ZrFe3Ge2 in Pmmn; DFT (r2SCAN); formation energy from the elements: -0.29 eV/atom
Fe7 Ni3 in C2/m, H at an interstitial site (H$_{\mathrm{i}}$); DFT (r2SCAN); E$_b$ of one added H atom: -0.15 eV; change in cell volume induced by one extra hydrogen atom: 2.5 Å³; net cell magnetic moment change ΔM for one added H atom: -0.76 μ_B; net magnetic moment reduction caused by one added H atom: 0.76 μ_B
Al2 P4 Sr3 in C2/c, gap: HSE06, wavelength: 589, thickness: 500; DFT (r2SCAN); calculated E$_P$ at the smallest direct gap: 0.00 eV
Fe5 Ga2 Si1 in P4/mmm, (001) slab; DFT (r2SCAN); electron work function: 4.37 eV
Ca2 O4 Zr1 in Pbam, atoms: as cut; G0W0 from r2SCAN; calculated G₀W₀ gap: 6.23 eV
O33 Pb27 Ti2 W1 in P1; r2SCAN+rVV10; average volume per atom: 18.1 Å³/atom
LuVO$_3$ perovskite; r2SCAN+U; crystal density: 8.31 g/cm³; energy above the convex hull of competing phases: -21 meV per atom
Au1 In1 Zr1 in F$\bar{4}$3m; DFT (r2SCAN); average volume per atom: 23.0 Å³/atom
Sb1 Ta3 in Pm$\bar{3}$n, (100) slab; r2SCAN+rVV10; electron work function: 3.93 eV
IrSbSe4 in C2/m; r2SCAN+rVV10; formation energy from the elements: -0.21 eV/atom
Pb1 S8 Zr4 in R$\bar{3}$m; r2SCAN+rVV10; average volume per atom: 24.6 Å³/atom
S2 Sc3 Se2 in C2/m; DFT-PBEsol; shear modulus: 47 GPa; E: 114 GPa
Ba2 Se3 Zn1 in Pnma; hybrid DFT (HSE06); calculated energy gap: 2.62 eV
Co8 Rh15 S32 Zr1 in Cm; DFT (r2SCAN); formation energy from the elements: -0.67 eV/atom
Ge1 Pt1 Sc2 in P2$_1$/m; DFT (r2SCAN); crystal density: 7.78 g/cm³; energy above the convex hull of competing phases: -25 meV per atom; crystal binding energy relative to isolated atoms: 5.54 eV/atom; D(E$_F$): 0.12 per eV per atom
Cr1 Ni1 O8 Pr2 Sr2 in Amm2; hybrid DFT (HSE06) (remark: 4f levels left out); calculated direct band gap: 1.86 eV